TiAl (P4/mmm), L1_0 structure, uniaxial compression along [110], other stresses relaxed
functional: r²SCAN
remark: past the first instability in r2SCAN
distance between the Ti-Ti neighbours that the load stretches most (at 26% compressive strain): 2.918 Å
distance between the Ti-Ti neighbours that the load stretches most (at 28% compressive strain): 2.937 Å
distance between the Ti-Ti neighbours that the load stretches most (at 30% compressive strain): 2.940 Å